Calculated properties

- gaseous COBr2, name: carbonyl bromide: B2GP-PLYP-D3(BJ)//ωB97X-D3(BJ) vertical ionization energy 10.91 eV